formula; system; method; remark; result
unsupported 6-cation-layer HfO2 (110) slab cleaved from the tetragonal P42/nmc phase; indices for (a, b, c) = (3.6, 3.6, 5.2) Å, 2 H2O(ads) per 26 Å² on each side; PBEsol on r²SCAN+rVV10 geometries; "not checked against measurements; it may have no barrier to the lower form; sensitive to the arrangement of H; only metastable"; vacuum-level difference ΔE_vac between the two sides (absolute value) 0.00 eV
unsupported 5-cation-layer ZrO2 (101) slab cleaved from the tetragonal P42/nmc phase; indices for (a, b, c) = (3.6, 3.6, 5.2) Å, 1 NH3(ads) per 45 Å² on each side; r²SCAN+rVV10; "not checked against measurements; sensitive to the arrangement of H"; "vacuum-level difference ΔE_vac between the two sides (absolute value) 0.01 eV; ionisation energy minus that of the adsorbate-free film (taken from the bulk valence band edge, mean of both sides) -1.44 eV"